DFT results

Lu2ReIr3 in P6_3/mmc by DFT (r2SCAN) -> phonon-limited resistivity at 300 K along the best direction in r2SCAN 20.38 μΩ cm, ratio of the highest to the lowest resistivity by direction in r2SCAN 4.81, phonon-limited resistivity at 77 K by Ziman's formula in r2SCAN 7.76 μΩ cm, rise of the phonon-limited resistivity with temperature at 300 K in r2SCAN 0.352 % per K, Drude lifetime of the electrons at 300 K in r2SCAN 6.2 fs, plasma energy in r2SCAN 4.28 eV
Sc2RuSi2 in C2/m by DFT (r2SCAN) -> phonon-limited resistivity at 300 K along the best direction in r2SCAN 78.89 μΩ cm, ratio of the highest to the lowest resistivity by direction in r2SCAN 2.15, phonon-limited resistivity at 77 K by Ziman's formula in r2SCAN 12.23 μΩ cm, rise of the phonon-limited resistivity with temperature at 300 K in r2SCAN 0.387 % per K, Drude lifetime of the electrons at 300 K in r2SCAN 11.0 fs, plasma energy in r2SCAN 2.05 eV
cubic perovskite BaNbO3 by DFT (r2SCAN) -> phonon-limited resistivity at 300 K along the best direction in r2SCAN 9.94 μΩ cm, ratio of the highest to the lowest resistivity by direction in r2SCAN 1.00, phonon-limited resistivity at 77 K by Ziman's formula in r2SCAN 0.51 μΩ cm, rise of the phonon-limited resistivity with temperature at 300 K in r2SCAN 0.504 % per K, Drude lifetime of the electrons at 300 K in r2SCAN 22.6 fs, plasma energy in r2SCAN 4.67 eV
ScZrN2 in P4/mmm by DFT (r2SCAN) -> phonon-limited resistivity at 300 K along the best direction in r2SCAN 10.12 μΩ cm, ratio of the highest to the lowest resistivity by direction in r2SCAN 1.09, phonon-limited resistivity at 77 K by Ziman's formula in r2SCAN 0.56 μΩ cm, rise of the phonon-limited resistivity with temperature at 300 K in r2SCAN 0.482 % per K, Drude lifetime of the electrons at 300 K in r2SCAN 10.3 fs, plasma energy in r2SCAN 6.65 eV